Computed values

Compound & Space group & Method & Bulk modulus K [GPa] & experimental value \\
\hline
La2PtPd & Fm-3m & PET-OMAD-S (machine-learned potential) & 82 & - \\
Hg₂Zn₂S₃Se & No. 156 & PET-OMat-S (machine-learned potential) & 54 & - \\
molybdenum aluminum silicide MoAlSi & No. 43 & DFT-HSE06 & 197 & - \\
BaSr₅Se₂Te₄ & No. 12 & DFT-PBEsol & 38 & - \\
Al₂SiS & No. 122 & PET-MAD-S 1.6 (machine-learned potential) & 71 & - \\
In2Bi2S5 & P-3m1 & rVV10 & 44 & - \\
yttrium aluminum oxide YAlO₃ & No. 155 & PET-OMAD-S (machine-learned potential) & 183 & YAlO3 (GdFeO3-type perovskite, Pnma): bulk modulus 192 GPa (isothermal, from high-pressure compression) \\
Zn6SSe2Te3 & P3m1 & Stillinger-Weber (force field) & 83 & - \\